| crystal | space group | case | method | remark | surface energy [J/m2] |
|---|---|---|---|---|---|
| trigonal Zr2Pd4ZnAl (10-10) | P-3m1 | 11.1 Å slab | hybrid DFT (HSE06) | doubtful: it includes the strain energy of another functional's geometry | 1.98 |
| tetragonal HfNi8 (100) | I4/mmm | 7.6 Å slab | vdW-DF-C09 | doubtful: it includes the strain energy of another functional's geometry | 3.26 |
| cubic Li2PtH6 (111) | Fm-3m | 15.3 Å slab | DFT (r2SCAN) | - | 0.18 |
| tetragonal RaZnPF (101) | P4/nmm | 7.6 Å slab | r2SCAN+D4 | - | 0.66 |